First-principles data

Calculations on LaRh$_{3}$ in #166 (at 9 GPa) with DFT (PBE) yield a density of states within about 0.4 eV of the Fermi level of 0.891 states/eV per atom.
Calculations on CrTi4NbN6 in P-3m1 with DFT (LDA) yield a density of states within about 0.4 eV of the Fermi level of 0.481 states/eV per atom, a spin polarisation near the Fermi level of 8.81 % and a largest spin moment on one atom of 1.801 μB.
With DFT (r2SCAN), we obtain for Hg$_{6}$S$_{5}$Se in #12 (remark: doubtful) a density of states within about 0.4 eV of the Fermi level of 0.318 states/eV per atom.
Calculations on TiTaC$_{2}$ in #10 with DFT (PBEsol) yield a density of states within about 0.4 eV of the Fermi level of 0.285 states/eV per atom.
With SCAN, we obtain for CSi$_{2}$ in #8 a density of states within about 0.4 eV of the Fermi level of 0.222 states/eV per atom.
With optB88-vdW, we obtain for AuCuSn$_{2}$ in #156 a density of states within about 0.4 eV of the Fermi level of 0.338 states/eV per atom.
Calculations on C14 TaCo$_{2}$ (spin-polarized, FM) with DFT (PBE) yield a density of states within about 0.4 eV of the Fermi level of 1.433 states/eV per atom, a spin polarisation near the Fermi level of -8.15 % and a largest spin moment on one atom of 0.627 μB.
Calculations on LaCo$_{5}$ in #66 (under uniaxial strain of -1.2% in the [010] direction) with DFT (LDA) (remark: doubtful) yield a density of states within about 0.4 eV of the Fermi level of 1.531 states/eV per atom and a spin polarisation near the Fermi level of -47.06 %.
With WC, we obtain for Hf$_{3}$NbO$_{8}$ in #115 (remark: doubtful) a density of states within about 0.4 eV of the Fermi level of 0.259 states/eV per atom.
Calculations on Ba3TaTi2O9 in P4/mmm (+1% uniaxial strain along [110]) with DFT (PBE) yield a density of states within about 0.4 eV of the Fermi level of 0.189 states/eV per atom, a spin polarisation near the Fermi level of 18.61 %, an energy relative to the unstrained cell of 0.988 meV/atom and a uniaxial stress, positive in tension of 2.508 GPa.
Calculations on Co9PtNi2 in P4/mmm with DFT (LDA) yield a density of states within about 0.4 eV of the Fermi level of 1.161 states/eV per atom, a spin polarisation near the Fermi level of -55.99 % and a largest spin moment on one atom of 1.646 μB.
Calculations on HfTi$_{2}$N$_{3}$ in #164 with LAK yield a density of states within about 0.4 eV of the Fermi level of 0.378 states/eV per atom.
With DFT (r2SCAN), we obtain for ordered Sr$_{0.5}$Ca$_{0.5}$Pt$_{3}$O$_{4}$ in #200 a density of states within about 0.4 eV of the Fermi level of 0.194 states/eV per atom.
Calculations on Au$_{2}$ZnSnSe$_{4}$ in #40 with DFT (PBEsol) yield a density of states within about 0.4 eV of the Fermi level of 0.380 states/eV per atom and an energy relative to the I-4 order of 41.32 meV/atom.
Calculations on ZrNb5N6 in Cmmm with DFT (PBE) yield a density of states within about 0.4 eV of the Fermi level of 0.462 states/eV per atom.
Calculations on Hf2ZrNbO8 in Amm2 (+3% shear strain between [001] and [010]) with DFT (PBEsol) (remark: doubtful) yield a density of states within about 0.4 eV of the Fermi level of 0.302 states/eV per atom.